DFT results

| compound | system | theory | remark | reaction energy (from the separated reactants to the adsorbed products) [eV] |
|---|---|---|---|---|
| bare Ru(0001) slab | reaction Ru(PhEt)(Et-chd) → Ru(PhEt)* + Et-chd* (Ru(PhEt)(Et-chd) = (1-ethyl-1,4-cyclohexadiene)(ethylbenzene)ruthenium) at a full inhibitor layer of bis(dimethylamino)dimethylsilane (bound by SiMe2(NMe2)2 → SiC6H17N2* + ½ H2; 1.9 per nm²), less one molecule per cell,, 1.57 nm² cell | optB88-vdW//r²SCAN+rVV10 | not checked against measurements; its electronic state is in doubt | -1.69 |